Simulation summary

## rhombohedral LaSe₂Tl [R3̄m]
r²SCAN+rVV10 results
energy required to release solid Se: 1.31 eV per atom
first-stage gravimetric selenium release capacity: 6.3 %

## TlSe-type GaInSe₂
r²SCAN+rVV10 results
remark: the crystal is unstable
energy required to release solid Se: 0.97 eV per atom

## orthorhombic AgPaSe₃ [Cmcm]
r²SCAN+rVV10 results
energy required to release solid Se: 0.53 eV per atom
first-stage gravimetric selenium release capacity: 6.9 %

## orthorhombic Ba₂InLaSe₅ [Cmc2₁]
r²SCAN+rVV10 results
energy required to release solid Se: 1.37 eV per atom
first-stage gravimetric selenium release capacity: 12.8 %

## monoclinic KSbSe₂ [C2/c]
r²SCAN+rVV10 results
energy required to release solid Se: 0.60 eV per atom
first-stage gravimetric selenium release capacity: 24.8 %